| formula | space group | system | functional | remark | result |
|---|---|---|---|---|---|
| CsAsH2 | Cm | (010) surface, 14.8 Å film | r2SCAN meta-GGA | - | ionization potential 3.5 eV |
| AlB2-type ScB2 | - | Ru incorporated on the Sc sublattice (RuSc), 1/8 substitution | HSE06 hybrid DFT | - | electronic density of states near the Fermi level (within about 0.4 eV) 0.154 states/eV per atom |
| WRh3 | Pm-3m | - | r2SCAN+SOC | doubtful: it includes the strain energy of another functional's geometry | E_f -0.2 eV atom⁻¹ |
| Al1 Cl1 Hg1 S1 (11-20) | P3m1, trigonal | film thickness 3.6 Å | HSE06 hybrid DFT | - | surface energy σ 0.1 J m-2 |